DFT results

Calculations on InAlB2N4 (Pm) (+2% biaxial strain in the (010) plane) with HSE06@PBE yield a calculated bandgap energy of 1.68 eV. With GFN1-xTB (tight binding), we obtain for ST12 Ge (-1.2% uniaxial strain along [110]) a calculated bandgap energy of 0.52 eV. With HSE06@PBE, we obtain for corundum-type In2O3 (R-3c) (+2% biaxial strain in the (0001) plane) a calculated bandgap energy of 2.46 eV. When unstrained In2O3 (corundum type, R-3c) is measured, the band gap is 3.0 eV (approximate). Calculations on NbZrPbSrO6 (P4mm) (at 5 GPa) with DFT-LDA yield a calculated bandgap energy of 0.00 eV. Calculations on PbNa2SiO4 (Pmmm) with PBE+D3(BJ) yield a calculated bandgap energy of 0.00 eV. Calculations on AlGaAs2 (P3m1) (+1.2% biaxial strain in the (0001) plane) with GGA-PBE yield a calculated bandgap energy of 0.66 eV. With LAK, we obtain for PtPdAsI (P3m1) a calculated bandgap energy of 0.00 eV. Calculations on AuRb (Pm-3m) (+2.25% biaxial strain in the (001) plane, other dimensions held) with HSE06@PBE yield a calculated bandgap energy of 0.58 eV. Calculations on FeNi (Pm-3m) (on the lattice of NiZn) with GGA-PBEsol yield a calculated bandgap energy of 0.00 eV. Calculations on NbW3O8 (Cm) (on the lattice of NbV3O8) with r²SCAN yield a calculated bandgap energy of 0.00 eV. Calculations on AlB3N4 (Imm2) with HSE06+D3(BJ)-ATM yield a calculated bandgap energy of 4.42 eV. Calculations on Zr2PbSrO6 (Pmm2) (-1.6% biaxial strain in the (010) plane) with HSE yield a calculated bandgap energy of 4.71 eV. Calculations on AlMn2Nb (Fm-3m) (on the lattice of VMn2Al) with PW91 yield a calculated bandgap energy of 0.00 eV. With GGA-PBE, we obtain for Pb4MgSSe4 (I4mm) (+0.8% biaxial strain in the (110) plane) a calculated bandgap energy of 0.76 eV. With PBE0, we obtain for In2Al2PBi3 (Pmm2) (+2.25% shear strain between [001] and [100]) a calculated bandgap energy of 0.00 eV. Calculations on SrHCl (P6_3/mmc) with HSE03 yield a calculated bandgap energy of 4.56 eV.